Calculated properties

formula, symmetry, case, method, residual C vacancy count, residual Si vacancy count, final N_int + N_off-site + N_antisite, number of same-species replacements, final PKA distance d_final from its starting site [Å]
SiC, P63mc, "PKA on the Si sublattice, 4H polytype, on one of the polytype's inequivalent sites, bonded to 4 C, 192-atom cell at 0 K, kicked along [1 -0.01 -0.99 -0.23], 4° from pointing at a bonded neighbour, on a line that passes 0.1 Å from the C atom 1.9 Å ahead, one trajectory after a recoil of 20.6 eV", r²SCAN molecular dynamics, 1, 0.00, 2, 0.00, 0.2